Relaxed structures from a DFT study of Al on C's site at the coherent twin boundary on (111) in C (Fd-3m)

They can include metastable forms and reference structures, such as a clean host or a free molecule. Learned potentials proposed many of the starting structures, and made any amorphous part.

A guest at one site (AlC431), relaxed in r2SCAN:
432
Lattice="7.5515 -4.3599 0 0 8.7197 0 0 0 37.0507" pbc="T T T"
C 3.77 -2.177 1.485
C 6.291 -2.179 1.49
C 0 0 1.498
C 2.519 0.001 1.49
C 5.035 0 1.493
C 1.261 2.18 1.49
C 3.782 2.183 1.485
C 6.294 2.177 1.49
C 0 4.352 1.485
C 2.517 4.36 1.493
C 5.033 4.361 1.49
C 1.258 6.537 1.49
C 5.023 -2.9 1.993
C 1.26 -0.728 2.009
C 3.775 -0.725 2.006
C 6.292 -0.729 2.006
C 0 1.455 2.009
C 2.529 1.46 1.993
C 5.037 1.453 2.006
C 1.26 3.631 2.006
C 3.777 3.635 2.006
C 6.292 3.632 2.009
C 0 5.799 1.993
C 2.515 5.813 2.006
C 5.014 -2.895 3.518
C 1.265 -0.731 3.549
C 3.775 -0.723 3.549
C 6.29 -0.729 3.549
C 0 1.46 3.549
C 2.538 1.465 3.518
C 5.038 1.452 3.549
C 1.262 3.63 3.549
C 3.777 3.637 3.549
C 6.287 3.629 3.549
C 0 5.789 3.518
C 2.514 5.812 3.549
C 6.258 -3.613 4.043
C 1.295 0.747 4.043
C 0 7.225 4.043
C 2.518 -1.454 4.069
C 5.028 -1.448 4.063
C 3.784 0.729 4.063
C 6.292 0.718 4.063
C 0 2.907 4.069
C 2.524 2.911 4.063
C 5.034 2.906 4.069
C 1.26 5.078 4.063
C 3.768 5.089 4.063
C 6.102 -3.523 5.53
C 1.45 0.836 5.53
C 0 7.046 5.53
C 2.517 -1.453 5.613
C 5.015 -1.429 5.617
C 3.807 0.731 5.617
C 6.282 0.697 5.617
C 0 2.905 5.613
C 2.537 2.931 5.617
C 5.035 2.907 5.613
C 1.27 5.057 5.617
C 3.745 5.091 5.617
C 3.768 -2.175 6.136
C 6.262 -2.155 6.127
Al 0 0 6.136
C 2.554 0.014 6.127
C 5.035 0 6.134
C 6.287 2.14 6.127
C 1.29 2.204 6.127
C 3.784 2.184 6.136
C 0 4.35 6.136
C 2.517 4.36 6.134
C 4.998 4.374 6.127
C 1.265 6.5 6.127
C 3.77 -2.177 7.684
C 6.287 -2.182 7.689
C 2.519 0.005 7.689
C 5.035 0 7.683
C 1.265 2.178 7.689
C 3.782 2.183 7.684
C 6.297 2.175 7.689
C 0 4.353 7.684
C 2.517 4.36 7.683
C 5.033 4.365 7.689
C 1.255 6.535 7.689
C 0 0 7.899
C 5.031 -2.905 8.206
C 3.775 -0.724 8.205
C 6.291 -0.729 8.205
C 2.521 1.455 8.206
C 5.037 1.452 8.205
C 1.261 3.631 8.205
C 3.777 3.636 8.205
C 0 5.809 8.207
C 2.515 5.812 8.205
C 1.264 -0.73 8.255
C 0 1.459 8.255
C 6.288 3.63 8.255
C 5.035 -2.907 9.778
C 1.277 -0.737 9.81
C 3.778 -0.727 9.776
C 6.292 -0.725 9.776
C 0 1.474 9.81
C 2.517 1.453 9.778
C 5.033 1.451 9.776
C 1.26 3.635 9.776
C 3.774 3.633 9.776
C 6.275 3.622 9.81
C 0 5.814 9.778
C 2.519 5.811 9.776
C 3.777 -2.181 10.293
C 6.291 -2.174 10.306
C 0 0 10.316
C 2.524 -0.001 10.306
C 5.035 0 10.293
C 1.261 2.186 10.306
C 3.775 2.179 10.293
C 6.289 2.174 10.306
C 0 4.361 10.293
C 2.517 4.36 10.293
C 5.028 4.359 10.306
C 1.263 6.534 10.306
C 3.776 -2.18 11.836
C 6.289 -2.177 11.841
C 0 0 11.845
C 2.522 0.001 11.841
C 5.035 0 11.836
C 1.263 2.183 11.841
C 3.776 2.18 11.836
C 6.292 2.175 11.841
C 0 4.359 11.836
C 2.517 4.36 11.836
C 5.03 4.361 11.841
C 1.26 6.535 11.841
C 6.291 -3.632 12.354
C 2.518 -1.454 12.351
C 5.033 -1.452 12.352
C 1.261 0.728 12.354
C 3.778 0.727 12.352
C 6.293 0.724 12.352
C 0 2.907 12.351
C 2.519 2.907 12.352
C 5.034 2.906 12.351
C 1.259 5.084 12.352
C 3.774 5.087 12.352
C 0 7.264 12.354
C 6.292 -3.633 13.891
C 2.518 -1.454 13.891
C 5.033 -1.453 13.891
C 1.26 0.727 13.891
C 3.777 0.727 13.891
C 6.293 0.725 13.891
C 0 2.907 13.891
C 2.519 2.907 13.891
C 5.034 2.906 13.891
C 1.259 5.085 13.891
C 3.775 5.087 13.891
C 0 7.265 13.891
C 5.034 -2.906 14.404
C 1.259 -0.727 14.403
C 3.776 -0.727 14.404
C 6.293 -0.727 14.404
C 0 1.453 14.403
C 2.518 1.453 14.404
C 5.035 1.453 14.404
C 1.259 3.633 14.404
C 3.776 3.633 14.404
C 6.293 3.633 14.403
C 0 5.812 14.404
C 2.517 5.813 14.404
C 5.034 -2.907 15.943
C 1.259 -0.727 15.943
C 3.776 -0.727 15.943
C 6.293 -0.727 15.943
C 0 1.453 15.943
C 2.518 1.453 15.943
C 5.035 1.453 15.943
C 1.259 3.633 15.943
C 3.776 3.633 15.943
C 6.293 3.633 15.943
C 0 5.812 15.943
C 2.517 5.813 15.943
C 3.776 -2.18 16.456
C 6.293 -2.18 16.456
C 0 0 16.455
C 2.517 0 16.456
C 5.035 0 16.456
C 1.259 2.18 16.456
C 3.776 2.18 16.456
C 6.293 2.18 16.456
C 0 4.359 16.456
C 2.517 4.36 16.456
C 5.035 4.36 16.456
C 1.259 6.539 16.456
C 3.776 -2.18 17.995
C 6.293 -2.18 17.995
C 0 0 17.994
C 2.517 0 17.995
C 5.035 0 17.995
C 1.259 2.18 17.995
C 3.776 2.18 17.995
C 6.293 2.18 17.995
C 0 4.359 17.995
C 2.517 4.36 17.995
C 5.035 4.36 17.995
C 1.259 6.539 17.995
C 6.293 -3.634 18.507
C 2.517 -1.454 18.507
C 5.035 -1.454 18.507
C 1.259 0.726 18.507
C 3.776 0.726 18.507
C 6.293 0.726 18.507
C 0 2.906 18.507
C 2.517 2.906 18.507
C 5.035 2.906 18.507
C 1.259 5.086 18.507
C 3.776 5.086 18.507
C 0 7.266 18.507
C 6.293 -3.634 20.046
C 2.517 -1.454 20.046
C 5.035 -1.454 20.046
C 1.259 0.726 20.046
C 3.776 0.726 20.046
C 6.293 0.726 20.046
C 0 2.906 20.046
C 2.517 2.906 20.046
C 5.035 2.906 20.046
C 1.259 5.086 20.046
C 3.776 5.086 20.046
C 0 7.266 20.046
C 5.035 -2.907 20.559
C 1.259 -0.727 20.559
C 3.776 -0.727 20.559
C 6.293 -0.727 20.559
C 0 1.453 20.559
C 2.517 1.453 20.559
C 5.035 1.453 20.559
C 1.259 3.633 20.559
C 3.776 3.633 20.559
C 6.293 3.633 20.559
C 0 5.813 20.559
C 2.517 5.813 20.559
C 5.035 -2.907 22.098
C 1.259 -0.727 22.098
C 3.776 -0.727 22.098
C 6.293 -0.727 22.098
C 0 1.453 22.098
C 2.517 1.453 22.098
C 5.035 1.453 22.098
C 1.259 3.633 22.098
C 3.776 3.633 22.098
C 6.293 3.633 22.098
C 0 5.813 22.098
C 2.517 5.813 22.098
C 3.776 -2.18 22.611
C 6.293 -2.18 22.611
C 0 0 22.611
C 2.517 0 22.611
C 5.035 0 22.611
C 1.259 2.18 22.611
C 3.776 2.18 22.611
C 6.293 2.18 22.611
C 0 4.36 22.611
C 2.517 4.36 22.611
C 5.035 4.36 22.611
C 1.259 6.539 22.611
C 3.776 -2.18 24.15
C 6.293 -2.18 24.15
C 0 0 24.15
C 2.517 0 24.15
C 5.035 0 24.15
C 1.259 2.18 24.15
C 3.776 2.18 24.15
C 6.293 2.18 24.15
C 0 4.36 24.15
C 2.517 4.36 24.15
C 5.035 4.36 24.15
C 1.259 6.539 24.15
C 6.293 -3.634 24.663
C 2.517 -1.454 24.663
C 5.035 -1.454 24.663
C 1.259 0.726 24.663
C 3.776 0.726 24.663
C 6.293 0.726 24.663
C 0 2.906 24.663
C 2.517 2.906 24.663
C 5.035 2.906 24.663
C 1.259 5.086 24.663
C 3.776 5.086 24.663
C 0 7.266 24.663
C 6.293 -3.634 26.2
C 2.517 -1.454 26.2
C 5.035 -1.454 26.2
C 1.259 0.726 26.2
C 3.776 0.726 26.2
C 6.293 0.726 26.2
C 0 2.906 26.2
C 2.517 2.906 26.2
C 5.035 2.906 26.2
C 1.259 5.086 26.2
C 3.776 5.086 26.2
C 0 7.266 26.2
C 5.035 -2.907 26.717
C 1.259 -0.727 26.717
C 3.776 -0.727 26.717
C 6.293 -0.727 26.717
C 0 1.453 26.717
C 2.517 1.453 26.717
C 5.035 1.453 26.717
C 1.259 3.633 26.717
C 3.776 3.633 26.717
C 6.293 3.633 26.717
C 0 5.813 26.717
C 2.517 5.813 26.717
C 5.035 -2.907 28.28
C 1.259 -0.727 28.28
C 3.776 -0.727 28.28
C 6.293 -0.727 28.28
C 0 1.453 28.28
C 2.517 1.453 28.28
C 5.035 1.453 28.28
C 1.259 3.633 28.28
C 3.776 3.633 28.28
C 6.293 3.633 28.28
C 0 5.813 28.28
C 2.517 5.813 28.28
C 6.293 -3.634 28.796
C 2.517 -1.454 28.796
C 5.035 -1.454 28.796
C 1.259 0.726 28.796
C 3.776 0.726 28.796
C 6.293 0.726 28.796
C 0 2.906 28.796
C 2.517 2.906 28.796
C 5.035 2.906 28.796
C 1.259 5.086 28.796
C 3.776 5.086 28.796
C 0 7.266 28.796
C 6.293 -3.634 30.334
C 2.517 -1.454 30.334
C 5.035 -1.454 30.334
C 1.259 0.726 30.334
C 3.776 0.726 30.334
C 6.293 0.726 30.334
C 0 2.906 30.334
C 2.517 2.906 30.334
C 5.035 2.906 30.334
C 1.259 5.086 30.334
C 3.776 5.086 30.334
C 0 7.266 30.334
C 3.776 -2.18 30.847
C 6.293 -2.18 30.847
C 0 0 30.846
C 2.517 0 30.847
C 5.035 0 30.847
C 1.259 2.18 30.847
C 3.776 2.18 30.847
C 6.293 2.18 30.847
C 0 4.36 30.847
C 2.517 4.36 30.847
C 5.035 4.36 30.847
C 1.259 6.539 30.847
C 3.776 -2.18 32.386
C 6.293 -2.18 32.385
C 0 0 32.385
C 2.517 0 32.385
C 5.035 0 32.385
C 1.259 2.18 32.385
C 3.776 2.18 32.386
C 6.293 2.18 32.385
C 0 4.36 32.386
C 2.517 4.36 32.385
C 5.035 4.36 32.385
C 1.259 6.539 32.385
C 5.035 -2.907 32.899
C 1.259 -0.727 32.898
C 3.776 -0.727 32.898
C 6.293 -0.727 32.898
C 0 1.453 32.898
C 2.517 1.453 32.899
C 5.035 1.453 32.898
C 1.259 3.633 32.898
C 3.776 3.633 32.898
C 6.293 3.633 32.898
C 0 5.813 32.899
C 2.517 5.813 32.898
C 5.035 -2.907 34.438
C 1.259 -0.727 34.437
C 3.776 -0.727 34.437
C 6.293 -0.727 34.437
C 0 1.453 34.437
C 2.517 1.453 34.438
C 5.035 1.453 34.437
C 1.259 3.633 34.437
C 3.776 3.633 34.437
C 6.294 3.633 34.437
C 0 5.813 34.438
C 2.517 5.813 34.437
C 2.517 -1.453 34.949
C 0 2.905 34.949
C 5.035 2.907 34.949
C 6.293 -3.634 34.951
C 5.034 -1.453 34.95
C 1.259 0.726 34.951
C 3.776 0.726 34.95
C 6.293 0.726 34.95
C 2.518 2.906 34.95
C 1.259 5.086 34.95
C 3.776 5.086 34.95
C 0 7.266 34.951
C 6.293 -3.634 36.491
C 2.516 -1.453 36.487
C 5.034 -1.453 36.489
C 1.259 0.726 36.491
C 3.777 0.727 36.489
C 6.293 0.725 36.489
C 0 2.905 36.487
C 2.518 2.907 36.489
C 5.036 2.907 36.487
C 1.259 5.085 36.489
C 3.775 5.087 36.489
C 0 7.266 36.491
C 3.773 -2.178 36.999
C 6.293 -2.18 37.002
C 0 0 37.006
C 2.518 0 37.002
C 5.035 0 37.003
C 1.259 2.18 37.002
C 3.779 2.182 36.999
C 6.293 2.179 37.002
C 0 4.356 36.999
C 2.517 4.36 37.003
C 5.034 4.36 37.002
C 1.259 6.539 37.002

A guest at one site (AlC431), relaxed in r2SCAN:
432
Lattice="7.5515 -4.3599 0 0 8.7197 0 0 0 37.0507" pbc="T T T"
C 6.284 -2.175 1.479
C 2.522 -0.003 1.486
C 5.035 0 1.497
C 1.259 2.185 1.486
C 3.785 2.185 1.479
C 6.294 2.179 1.497
C -0.001 4.359 1.497
C 2.518 4.359 1.497
C 5.034 4.36 1.497
C 7.547 4.357 1.486
C 1.259 6.528 1.479
C 3.775 6.539 1.497
C 5.033 -2.906 2.009
C 7.53 -2.895 1.98
C 3.778 -0.728 2.01
C 6.292 -0.726 2.009
C 2.539 1.465 1.98
C 5.036 1.453 2.009
C 1.259 3.635 2.01
C 3.777 3.634 2.009
C 6.291 3.631 2.01
C 0 5.811 2.009
C 2.518 5.811 2.009
C 1.259 7.968 1.98
C 7.542 -2.902 3.506
C 2.527 1.458 3.506
C 1.259 7.982 3.506
C 3.779 -0.729 3.558
C 6.295 -0.727 3.557
C 5.034 1.451 3.557
C 1.259 3.636 3.558
C 3.774 3.633 3.557
C 6.29 3.631 3.558
C -0.001 5.814 3.557
C 2.518 5.814 3.557
C 5.035 5.811 3.557
C 1.259 0.726 3.84
C 2.523 -1.454 4.07
C 5.04 -1.457 4.076
C 3.779 0.721 4.07
C 6.293 0.726 4.074
C 0.003 2.911 4.07
C 2.514 2.911 4.07
C 5.029 2.903 4.076
C 7.546 2.906 4.07
C 1.259 5.092 4.076
C 3.776 5.086 4.074
C 6.29 5.081 4.07
C 5.043 -1.459 5.625
C 7.546 -1.414 5.634
Al 1.259 0.726 5.61
C 3.814 0.711 5.634
C 6.293 0.726 5.625
C 2.523 2.946 5.634
C 5.026 2.901 5.625
C 7.52 2.881 5.634
C 1.259 5.096 5.625
C 3.776 5.086 5.625
C 6.256 5.071 5.634
C 2.549 7.241 5.634
C 6.294 -2.181 6.148
C 5.066 -0.005 6.143
C 7.54 0.029 6.143
C 3.775 2.179 6.148
C 6.274 2.155 6.143
C 2.529 4.389 6.143
C 5.003 4.355 6.143
C 1.259 6.54 6.148
C 3.796 6.514 6.143
C 2.706 -0.109 6.227
C 1.259 2.397 6.227
C 7.364 4.251 6.227
C 6.292 -2.18 7.69
C 2.552 -0.021 7.713
C 5.043 -0.004 7.694
C 7.55 0.008 7.694
C 1.259 2.22 7.713
C 3.777 2.18 7.69
C 6.287 2.174 7.694
C 7.517 4.339 7.713
C 2.519 4.368 7.694
C 5.026 4.356 7.694
C 1.259 6.538 7.69
C 3.783 6.534 7.694
C 7.546 -2.904 8.211
C 3.797 -0.739 8.243
C 6.297 -0.725 8.213
C 5.034 1.448 8.213
C 2.523 1.456 8.211
C 7.548 1.455 8.213
C 3.772 3.635 8.213
C 6.273 3.621 8.243
C 1.259 3.656 8.243
C 2.521 5.815 8.213
C 5.035 5.808 8.213
C 1.259 7.986 8.211
C 7.55 -2.906 9.776
C 3.788 -0.734 9.791
C 6.296 -0.727 9.78
C 2.519 1.454 9.776
C 5.034 1.45 9.78
C 7.55 1.455 9.78
C 1.259 3.646 9.791
C 3.773 3.633 9.78
C 6.281 3.626 9.791
C 2.519 5.815 9.78
C 5.036 5.81 9.78
C 1.259 7.99 9.776
C 6.294 -2.181 10.296
C 2.519 -0.002 10.295
C 5.039 -0.002 10.302
C 7.551 0.004 10.302
C 1.259 2.182 10.295
C 3.775 2.179 10.296
C 6.29 2.176 10.302
C 2.518 4.363 10.302
C 5.03 4.358 10.302
C 7.55 4.358 10.295
C 1.259 6.54 10.296
C 3.779 6.536 10.302
C 6.293 -2.181 11.835
C 0 -0.001 11.834
C 2.517 -0.001 11.834
C 5.037 0 11.838
C 7.55 0.001 11.838
C 1.259 2.179 11.834
C 3.776 2.179 11.835
C 6.292 2.178 11.838
C 2.519 4.361 11.838
C 5.033 4.36 11.838
C 1.259 6.539 11.835
C 3.777 6.537 11.838
C 6.293 -3.634 12.348
C 2.518 -1.454 12.348
C 5.035 -1.454 12.35
C 1.259 0.726 12.347
C 3.776 0.726 12.348
C 0 2.906 12.348
C 2.517 2.906 12.348
C 5.034 2.906 12.35
C 1.259 5.087 12.35
C 0 7.266 12.348
C 6.293 0.726 12.353
C 3.776 5.086 12.353
C 6.293 -3.634 13.888
C 2.517 -1.454 13.888
C 5.035 -1.454 13.889
C 1.259 0.726 13.887
C 3.776 0.726 13.888
C 6.293 0.726 13.89
C 0 2.906 13.888
C 2.517 2.906 13.888
C 5.034 2.906 13.889
C 1.259 5.086 13.889
C 3.776 5.086 13.89
C 0 7.266 13.888
C 5.035 -2.907 14.402
C 1.259 -0.727 14.401
C 3.776 -0.727 14.401
C 6.293 -0.727 14.402
C 0 1.453 14.401
C 2.517 1.453 14.401
C 5.034 1.453 14.402
C 1.259 3.633 14.401
C 3.776 3.632 14.402
C 6.293 3.633 14.401
C 0 5.813 14.402
C 2.517 5.813 14.402
C 5.035 -2.907 15.94
C 1.259 -0.727 15.94
C 3.776 -0.727 15.94
C 6.293 -0.727 15.94
C 0 1.453 15.94
C 2.517 1.453 15.94
C 5.034 1.453 15.94
C 1.259 3.633 15.94
C 3.776 3.632 15.94
C 6.293 3.633 15.94
C 0 5.813 15.94
C 2.517 5.813 15.94
C 3.776 -2.18 16.453
C 6.293 -2.181 16.453
C 0 -0.001 16.453
C 2.517 -0.001 16.453
C 5.035 -0.001 16.453
C 1.259 2.179 16.453
C 3.776 2.179 16.453
C 6.293 2.179 16.453
C 0 4.359 16.453
C 2.517 4.359 16.453
C 5.035 4.359 16.453
C 1.259 6.539 16.453
C 3.776 -2.18 17.992
C 6.293 -2.181 17.992
C 0 -0.001 17.992
C 2.517 -0.001 17.992
C 5.035 -0.001 17.992
C 1.259 2.179 17.992
C 3.776 2.179 17.992
C 6.293 2.179 17.992
C 0 4.359 17.992
C 2.517 4.359 17.992
C 5.035 4.359 17.992
C 1.259 6.539 17.992
C 6.293 -3.634 18.505
C 2.517 -1.454 18.505
C 5.035 -1.454 18.505
C 1.259 0.726 18.505
C 3.776 0.726 18.505
C 6.293 0.726 18.505
C 0 2.906 18.505
C 2.517 2.906 18.505
C 5.035 2.906 18.505
C 1.259 5.086 18.505
C 3.776 5.086 18.505
C 0 7.266 18.505
C 6.293 -3.634 20.044
C 2.517 -1.454 20.044
C 5.035 -1.454 20.044
C 1.259 0.726 20.044
C 3.776 0.726 20.044
C 6.293 0.726 20.044
C 0 2.906 20.044
C 2.517 2.906 20.044
C 5.035 2.906 20.044
C 1.259 5.086 20.044
C 3.776 5.086 20.044
C 0 7.266 20.044
C 5.035 -2.907 20.557
C 1.259 -0.727 20.557
C 3.776 -0.727 20.557
C 6.293 -0.727 20.557
C 0 1.453 20.557
C 2.517 1.453 20.557
C 5.035 1.453 20.557
C 1.259 3.633 20.557
C 3.776 3.633 20.557
C 6.293 3.633 20.557
C 0 5.813 20.557
C 2.517 5.813 20.557
C 5.035 -2.907 22.096
C 1.259 -0.727 22.096
C 3.776 -0.727 22.096
C 6.293 -0.727 22.096
C 0 1.453 22.096
C 2.517 1.453 22.096
C 5.035 1.453 22.096
C 1.259 3.633 22.096
C 3.776 3.633 22.096
C 6.293 3.633 22.096
C 0 5.813 22.096
C 2.517 5.813 22.096
C 3.776 -2.18 22.609
C 6.293 -2.18 22.609
C 0 -0.001 22.609
C 2.517 -0.001 22.609
C 5.035 -0.001 22.609
C 1.259 2.179 22.609
C 3.776 2.179 22.609
C 6.293 2.179 22.609
C 0 4.359 22.609
C 2.517 4.359 22.609
C 5.035 4.359 22.609
C 1.259 6.539 22.609
C 3.776 -2.18 24.148
C 6.293 -2.18 24.148
C 0 -0.001 24.148
C 2.517 -0.001 24.148
C 5.035 -0.001 24.148
C 1.259 2.179 24.148
C 3.776 2.179 24.148
C 6.293 2.179 24.148
C 0 4.359 24.148
C 2.517 4.359 24.148
C 5.035 4.359 24.148
C 1.259 6.539 24.148
C 6.293 -3.634 24.661
C 2.517 -1.454 24.661
C 5.035 -1.454 24.661
C 1.259 0.726 24.661
C 3.776 0.726 24.661
C 6.293 0.726 24.661
C 0 2.906 24.661
C 2.517 2.906 24.661
C 5.035 2.906 24.661
C 1.259 5.086 24.661
C 3.776 5.086 24.661
C 0 7.266 24.661
C 6.293 -3.634 26.198
C 2.517 -1.454 26.198
C 5.035 -1.454 26.198
C 1.259 0.726 26.198
C 3.776 0.726 26.198
C 6.293 0.726 26.198
C 0 2.906 26.198
C 2.517 2.906 26.198
C 5.035 2.906 26.198
C 1.259 5.086 26.198
C 3.776 5.086 26.198
C 0 7.266 26.198
C 5.035 -2.907 26.715
C 1.259 -0.727 26.715
C 3.776 -0.727 26.715
C 6.293 -0.727 26.715
C 0 1.453 26.715
C 2.517 1.453 26.715
C 5.035 1.453 26.715
C 1.259 3.633 26.715
C 3.776 3.633 26.715
C 6.293 3.633 26.715
C 0 5.813 26.715
C 2.517 5.813 26.715
C 5.035 -2.907 28.278
C 1.259 -0.727 28.278
C 3.776 -0.727 28.278
C 6.293 -0.727 28.278
C 0 1.453 28.278
C 2.517 1.453 28.278
C 5.035 1.453 28.278
C 1.259 3.633 28.278
C 3.776 3.633 28.278
C 6.293 3.633 28.278
C 0 5.813 28.278
C 2.517 5.813 28.278
C 6.293 -3.634 28.794
C 2.517 -1.454 28.794
C 5.035 -1.454 28.794
C 1.259 0.726 28.794
C 3.776 0.726 28.794
C 6.293 0.726 28.794
C 0 2.906 28.794
C 2.517 2.906 28.794
C 5.035 2.906 28.794
C 1.259 5.086 28.794
C 3.776 5.086 28.794
C 0 7.266 28.794
C 6.293 -3.634 30.332
C 2.517 -1.454 30.332
C 5.035 -1.454 30.332
C 1.259 0.726 30.332
C 3.776 0.726 30.332
C 6.293 0.726 30.332
C 0 2.906 30.332
C 2.517 2.906 30.332
C 5.035 2.906 30.332
C 1.259 5.086 30.332
C 3.776 5.086 30.332
C 0 7.266 30.332
C 3.776 -2.18 30.845
C 6.293 -2.18 30.845
C 0 0 30.845
C 2.517 0 30.845
C 5.035 0 30.845
C 1.259 2.179 30.845
C 3.776 2.179 30.845
C 6.293 2.179 30.845
C 0 4.359 30.845
C 2.517 4.359 30.845
C 5.035 4.359 30.845
C 1.259 6.539 30.845
C 3.776 -2.18 32.384
C 6.293 -2.18 32.384
C 0 0 32.384
C 2.517 0 32.384
C 5.034 0 32.384
C 1.259 2.179 32.384
C 3.776 2.179 32.384
C 6.293 2.179 32.384
C 0 4.359 32.384
C 2.517 4.359 32.384
C 5.035 4.359 32.384
C 1.259 6.539 32.384
C 5.034 -2.907 32.897
C 1.259 -0.727 32.897
C 3.776 -0.727 32.896
C 6.293 -0.727 32.897
C 0 1.453 32.897
C 2.517 1.453 32.897
C 5.035 1.453 32.897
C 1.259 3.632 32.896
C 3.776 3.633 32.897
C 6.293 3.633 32.896
C 0 5.812 32.897
C 2.517 5.812 32.897
C 5.034 -2.907 34.436
C 1.259 -0.727 34.437
C 3.776 -0.727 34.435
C 6.293 -0.727 34.436
C 0 1.453 34.437
C 2.518 1.453 34.437
C 5.035 1.453 34.436
C 1.259 3.632 34.435
C 3.777 3.633 34.436
C 6.294 3.633 34.435
C 0 5.812 34.436
C 2.517 5.812 34.436
C 6.292 -3.634 34.949
C 5.033 -1.453 34.948
C 3.777 0.726 34.949
C 0 2.907 34.949
C 2.518 2.907 34.949
C 5.036 2.907 34.948
C 1.259 5.084 34.948
C 0 7.265 34.949
C 2.518 7.265 34.949
C 1.259 0.726 34.95
C 6.293 0.726 34.95
C 3.776 5.086 34.95
C 6.291 -3.633 36.488
C 5.032 -1.452 36.486
C 7.55 -1.453 36.488
C 1.259 0.726 36.49
C 3.778 0.727 36.488
C 6.293 0.726 36.491
C 2.519 2.907 36.488
C 5.037 2.908 36.486
C 1.259 5.083 36.486
C 3.776 5.086 36.491
C 0 7.264 36.488
C 2.518 7.264 36.488
C 3.776 -2.181 37.004
C 6.287 -2.177 36.996
C 2.52 -0.002 37
C 5.035 0 37.004
C 1.259 2.182 37
C 3.782 2.183 36.996
C 6.294 2.179 37.004
C 0 4.359 37.004
C 2.518 4.359 37.004
C 5.035 4.36 37.004
C 7.549 4.358 37
C 1.259 6.532 36.996
